First-principles data

HSE06 predicts that PdCuLiO₄ (space group Imma, orthorhombic) has a calculated VBM–CBM gap of 2.33 eV.

HSE06 predicts that BiFrPo₂ (space group R3̄m, rhombohedral) has a calculated VBM–CBM gap of 0.82 eV.

HSE06 gives Cs2LiMnS4 (space group Fddd) a calculated VBM–CBM gap of 1.89 eV.

HSE06 gives Li₂La₃CmSb₂O₁₂ (space group P1, triclinic) a calculated VBM–CBM gap of 5.67 eV.

HSE06 gives K₂SBr₂Cl₄ (space group I4/m, tetragonal) a calculated VBM–CBM gap of 2.27 eV.

HSE06 gives Sc2GeTe (space group R3m) a calculated VBM–CBM gap of 0.00 eV.

HSE06 predicts that VCa₃I₈ (space group R3̄m, rhombohedral) has a calculated VBM–CBM gap of 3.92 eV.

HSE06 predicts that TaCsS₃ (space group Pnma, orthorhombic) has a calculated VBM–CBM gap of 1.95 eV.

HSE06 predicts that C30H24Cl2N8O2 (space group P-1) has a calculated VBM–CBM gap of 3.62 eV.

HSE06 gives Mo₆LiCl₁₃ (space group P1̄, triclinic) a calculated VBM–CBM gap of 3.63 eV.

HSE06 predicts that TlSbB₂O₆ (space group Cc, monoclinic) has a calculated VBM–CBM gap of 4.56 eV.

HSE06 gives C₁₉H₁₆O₂ (space group P1̄, triclinic) a calculated VBM–CBM gap of 3.93 eV.

HSE06 gives C₅H₆Cl₂GaN (space group P1̄, triclinic) a calculated VBM–CBM gap of 4.93 eV.

HSE06 predicts that PdAcSb (space group P6₃/mmc, hexagonal) has a calculated VBM–CBM gap of 0.00 eV.

r2SCAN gives Zn₂NiBa₃ (space group Pnma, orthorhombic) a calculated VBM–CBM gap of 0.00 eV.

HSE06 gives NaCl-type YAs a calculated VBM–CBM gap of 0.00 eV.